Simulation summary

With DFT (r2SCAN), we obtain for CuLaBa3As4 (space group #13) (no spin) a density of 5.27 g cm⁻³ and a crystal binding energy relative to isolated atoms of 4.05 eV/atom. With r2SCAN+rVV10, we obtain for BiGaMg (space group #156) a density of 6.68 g cm⁻³, a formation energy with respect to competing phases of 204 meV per atom, a crystal binding energy relative to isolated atoms of 2.43 eV/atom and a DOS at E_F of 0.32 per eV per atom. With DFT (r2SCAN), we obtain for aluminium monosulfide (space group #194) a density of 2.16 g cm⁻³ and a crystal binding energy relative to isolated atoms of 4.29 eV/atom. With r2SCAN+rVV10, we obtain for RbN (space group Immm) a density of 3.36 g cm⁻³, a formation energy with respect to competing phases of 58 meV per atom and a crystal binding energy relative to isolated atoms of 2.94 eV/atom. With r2SCAN+rVV10, we obtain for CuAg2PO4 (space group #9) a density of 6.08 g cm⁻³, a formation energy with respect to competing phases of 79 meV per atom and a crystal binding energy relative to isolated atoms of 4.44 eV/atom. Calculations on TiSeF8 (space group #2) (no spin) with r2SCAN+rVV10 yield a density of 3.37 g cm⁻³ and a crystal binding energy relative to isolated atoms of 4.22 eV/atom. Experimentally, Y2O3 (Ia-3) has a cohesive energy of 7.257 eV per atom (heats of formation). Experimentally, Y2O3 (cubic, Ia-3) has a density of 5.03 g/cm³ (X-ray density). With DFT (r2SCAN), we obtain for A-type yttrium sesquioxide a density of 5.54 g cm⁻³, a formation energy with respect to competing phases of 55 meV per atom and a crystal binding energy relative to isolated atoms of 7.17 eV/atom. Calculations on AgRuV2 (space group #129) with DFT (r2SCAN) yield a density of 9.05 g cm⁻³, a formation energy with respect to competing phases of 20 meV per atom, a crystal binding energy relative to isolated atoms of 4.89 eV/atom and a DOS at E_F of 0.58 per eV per atom. With DFT (r2SCAN), we obtain for Ca3CSe (space group #8) a density of 2.44 g cm⁻³ and a crystal binding energy relative to isolated atoms of 4.22 eV/atom. With DFT (r2SCAN), we obtain for Sr5GeP2 (space group P21/c) a density of 3.59 g cm⁻³ and a crystal binding energy relative to isolated atoms of 3.47 eV/atom. With r2SCAN+U, we obtain for TiO(OH) (space group Pnma) a density of 3.61 g cm⁻³ and a formation energy with respect to competing phases of 69 meV per atom. With r2SCAN+U, we obtain for TiCrPt2O6 (space group #10) a density of 8.09 g cm⁻³, a formation energy with respect to competing phases of 112 meV per atom and a DOS at E_F of 0.04 per eV per atom. Calculations on Fe5Mn4 (space group #139) with DFT (r2SCAN) yield a density of 7.12 g cm⁻³, a formation energy with respect to competing phases of 119 meV per atom, a crystal binding energy relative to isolated atoms of 3.91 eV/atom and a DOS at E_F of 0.58 per eV per atom. Calculations on BaLaO2 (space group P-3m1) with DFT (r2SCAN) yield a density of 5.84 g cm⁻³, a formation energy with respect to competing phases of 49 meV per atom, a crystal binding energy relative to isolated atoms of 5.87 eV/atom and a DOS at E_F of 0.14 per eV per atom. With DFT (r2SCAN), we obtain for SnInV6 (space group #51) a density of 7.14 g cm⁻³, a formation energy with respect to competing phases of 11 meV per atom, a crystal binding energy relative to isolated atoms of 4.29 eV/atom and a DOS at E_F of 0.81 per eV per atom. With r2SCAN+U, we obtain for In2Ni2O5 (space group #2) a density of 7.00 g cm⁻³. Calculations on Tc6Ti2Mn3Cu3Ca2O24 (space group #148) with r2SCAN+U yield a density of 5.83 g cm⁻³ and a formation energy with respect to competing phases of 36 meV per atom. Calculations on MoRuAu2O6 (space group #11) with DFT (r2SCAN) yield a density of 6.92 g cm⁻³, a formation energy with respect to competing phases of 119 meV per atom and a crystal binding energy relative to isolated atoms of 4.67 eV/atom. With r2SCAN+rVV10, we obtain for TiPtBiO6 (space group #5) a density of 8.73 g cm⁻³, a formation energy with respect to competing phases of 75 meV per atom and a crystal binding energy relative to isolated atoms of 5.13 eV/atom. Calculations on Sc12SrS19 (space group #194) with DFT (r2SCAN) yield a density of 2.85 g cm⁻³, a formation energy with respect to competing phases of 111 meV per atom and a crystal binding energy relative to isolated atoms of 5.43 eV/atom. Calculations on Cr2Mn2BaF12 (space group #160) with DFT (r2SCAN) yield a density of 3.71 g cm⁻³, a formation energy with respect to competing phases of 44 meV per atom and a crystal binding energy relative to isolated atoms of 4.74 eV/atom. With r2SCAN+rVV10, we obtain for germanous oxide (space group #63) (no spin) a density of 4.59 g cm⁻³ and a crystal binding energy relative to isolated atoms of 4.51 eV/atom. Calculations on AlInBaSi (space group #38) with DFT (r2SCAN) yield a density of 4.80 g cm⁻³, a formation energy with respect to competing phases of 104 meV per atom, a crystal binding energy relative to isolated atoms of 3.55 eV/atom and a DOS at E_F of 0.29 per eV per atom. Calculations on CuMoCa2 (space group #59) with DFT (r2SCAN) yield a density of 3.69 g cm⁻³, a formation energy with respect to competing phases of 73 meV per atom, a crystal binding energy relative to isolated atoms of 3.41 eV/atom and a DOS at E_F of 0.77 per eV per atom.